r2SCAN on HSE06 geometries run on hexagonal La2O3, (Va_O–Va_O) defect complex, charge +1, spin 1/2, on the O site with 6 La at a mean 2.73 Å and the O site with 4 La at a mean 2.39 Å, about Cs symmetry, nucleus: La with 5 O at 2.32 to 2.77 Å, 4.09 Å from the atom with the most spin, mean of 2 alike (remark: hardly checked against measurements for such a metal; the orbital term is left out, and may be large; the isotropic part lacks core polarization) finished: ¹³⁹La Fermi contact hyperfine coupling = -48.9 MHz, lanthanum-139 axial hyperfine parameter b (with A∥ = a + 2b) = 23.7 MHz